Computed values

## a-SiO₂ with a surface OH coverage of 4.1 per nm², tricarbonyl(trimethylenemethane)ruthenium adsorbed on a full inhibitor layer of butanoic acid (bound by nPrCOOH + OH* → C4H7O2* + H2O; 3.4 per nm²), cell footprint 1.45 nm²
transition-state theory on HSE06-D3(BJ)//r²SCAN+rVV10 results
remark: not checked against measurements; one patch of a glass that a learned potential made; the slab has a lower form; with estimated vibrations
Arrhenius activation energy of molecular desorption (250 °C): 0.57 eV
log10 of the rate constant of molecular desorption in s⁻¹ (150 °C): 10.7
log10 of the rate constant of molecular desorption in s⁻¹ (250 °C): 12.0
log10 of the rate constant of molecular desorption in s⁻¹ (350 °C): 12.9